Calculated properties

1. Mo2TeI2 (space group Cmcm, no. 63): optB86b-vdW computed isolated monolayer bandgap 0.37 eV
2. Tl2Ge6S7 (space group Cm, no. 8): vdW-DF3-opt2 computed isolated monolayer bandgap 0.39 eV
3. Bi2MgO6 (space group P-31m): r2SCAN+rVV10 computed isolated monolayer bandgap 1.91 eV
4. SrPb2SbAs (space group R3m, no. 160): rev-vdW-DF2 computed isolated monolayer bandgap 0.33 eV